Task: estimate the hybrid DFT (HSE06) result for triclinic CdGaAlSSe3 (P1) ((001) biaxial strain, ε = -1%).
Answer: calculated band gap 2.99 eV

Task: estimate the DFT-LDA result for cubic Y2AgSn (Fm-3m).
Answer: bulk modulus 81 GPa